DFT results

| Formula | System | Method | Remark | ΔE_seg of the lowest-energy segregation site vs. the most stable bulk Rh site (negative = favourable) [eV] |
|---|---|---|---|---|
| Ti at the (114)[11̄0] Σ9 STGB of fcc Rh | 0.82 solute atoms per nm² | RPBE | the same calculation in r2SCAN missed its lab check | -0.28 |